Calculated properties

r2SCAN predicts that Pt₂SnSe₃ (P3̄m1, no. 164) has a ħω_p (intraband, unscreened) of 3.69 eV, a minimum unscreened plasma energy over polarizations of 3.22 eV, a lowest plasmon energy ħω_pl of 19.34 eV, a solar absorptivity of the opaque material of 44 %, a luminous transmittance of a 10 nm thick film of 27 % and a width of the energy range where the principal components of Re ε differ in sign of 0.00 eV.
r2SCAN predicts that Co2NiPd6 (Fmmm) (remark: metallic, and in good metals electrons carry most of the heat) has a bulk modulus divided by modulus of rigidity of 2.57, a compressional wave velocity of 4.91 km/s, a sound velocity vT (shear mode) of 2.49 km/s, a mean sound velocity vm of 2.79 km/s, a θ_Debye of 346 K and a minimum phonon thermal conductivity of 0.96 W m-1 K-1.
r2SCAN+rVV10 shifted to the HSE06 gap gives Rb₃Np₂PuSe₆ (C2/m, no. 12) a RI (long-wavelength limit) of 2.37, a high-frequency dielectric constant of 5.61, a n(589 nm) of 2.44, a Δn (long-wavelength limit) of 0.382, an optical anisotropy Δn (589 nm) of 0.512 and a direct absorption onset at α = 1 μm⁻¹ of 1.80 eV.
r2SCAN gives Ti₂NbP (Cmcm, no. 63) an elastic stiffness C44 of 79.7 GPa, an elastic stiffness C55 of 98.8 GPa and an elastic stiffness C66 of 97.9 GPa.